Computed values

KFeGaF6 (space group C2/c) by r²SCAN+U shifted to the HSE06 gap => static refractive index n(0) 1.41, clamped-ion dielectric permittivity ε(∞) 2.00, refractive index at 589 nm 1.42, birefringence in the long-wavelength limit 0.009, Δn(589 nm) 0.009, V$_d$ 79
double perovskite Ti$_2$FeCaO$_6$ by r²SCAN+U shifted to the HSE06 gap => static refractive index n(0) 2.37, clamped-ion dielectric permittivity ε(∞) 5.64, refractive index at 589 nm 2.57, birefringence in the long-wavelength limit 0.012, Δn(589 nm) 0.049, optical absorption edge at 1 μm⁻¹ (direct transitions only) 2.23 eV
CuLi$_2$I$_4$ (space group P$\bar{4}$2m, tetragonal) by r²SCAN+rVV10 shifted to the HSE06 gap => static refractive index n(0) 2.21, clamped-ion dielectric permittivity ε(∞) 4.88, refractive index at 589 nm 1.93, birefringence in the long-wavelength limit 0.101, Δn(589 nm) 0.105, optical absorption edge at 1 μm⁻¹ (direct transitions only) 1.41 eV
Sr$_3$Ga$_3$Ge$_2$TaO$_{14}$ (space group P321, trigonal) by r²SCAN shifted to the HSE06 gap => static refractive index n(0) 1.80, clamped-ion dielectric permittivity ε(∞) 3.25, refractive index at 589 nm 1.83, birefringence in the long-wavelength limit 0.055, Δn(589 nm) 0.060, V$_d$ 45
Cs3Nd2HoO6 (space group C2/m) by r²SCAN shifted to the HSE06 gap => static refractive index n(0) 1.92, clamped-ion dielectric permittivity ε(∞) 3.68, refractive index at 589 nm 1.96, birefringence in the long-wavelength limit 0.062, Δn(589 nm) 0.065, V$_d$ 35
NpBaCs$_2$Se$_4$ (space group P2/m, monoclinic) by r²SCAN+rVV10 shifted to the HSE06 gap => static refractive index n(0) 2.22, clamped-ion dielectric permittivity ε(∞) 4.95, refractive index at 589 nm 2.45, birefringence in the long-wavelength limit 0.169, Δn(589 nm) 0.331, optical absorption edge at 1 μm⁻¹ (direct transitions only) 1.97 eV
silver aluminum disulfide (space group Pna2$_1$, orthorhombic) by r²SCAN shifted to the HSE06 gap => static refractive index n(0) 2.26, clamped-ion dielectric permittivity ε(∞) 5.11, refractive index at 589 nm 2.35, birefringence in the long-wavelength limit 0.040, Δn(589 nm) 0.047, V$_d$ 19; vs experiment: AgAlS2 (chalcopyrite, I-42d): refractive index = 2.3
MnCu$_2$Cl$_6$ (space group P2$_1$/c, monoclinic) by r²SCAN+U shifted to the HSE06 gap => static refractive index n(0) 2.19, clamped-ion dielectric permittivity ε(∞) 4.79, refractive index at 589 nm 2.00, birefringence in the long-wavelength limit 0.469, Δn(589 nm) 0.789, optical absorption edge at 1 μm⁻¹ (direct transitions only) 1.63 eV
Mg2SeS (space group P-4m2) by r²SCAN shifted to the HSE06 gap => static refractive index n(0) 2.03, clamped-ion dielectric permittivity ε(∞) 4.10, refractive index at 589 nm 2.09, birefringence in the long-wavelength limit 0.005, Δn(589 nm) 0.006, V$_d$ 21
Y6AgSi2S14 (space group P1) by r²SCAN shifted to the HSE06 gap => static refractive index n(0) 2.86, clamped-ion dielectric permittivity ε(∞) 8.20, refractive index at 589 nm 2.70, birefringence in the long-wavelength limit 0.309, Δn(589 nm) 0.134, optical absorption edge at 1 μm⁻¹ (direct transitions only) 0.80 eV
Ce(AsO4)Cl (space group C2/m) by r²SCAN shifted to the HSE06 gap => static refractive index n(0) 2.10, clamped-ion dielectric permittivity ε(∞) 4.39, refractive index at 589 nm 2.30, birefringence in the long-wavelength limit 0.250, Δn(589 nm) 0.396, optical absorption edge at 1 μm⁻¹ (direct transitions only) 2.59 eV
CsCuZnF6 (space group P312) by r²SCAN shifted to the HSE06 gap => static refractive index n(0) 1.53, clamped-ion dielectric permittivity ε(∞) 2.33, refractive index at 589 nm 1.56, birefringence in the long-wavelength limit 0.033, Δn(589 nm) 0.041, V$_d$ 23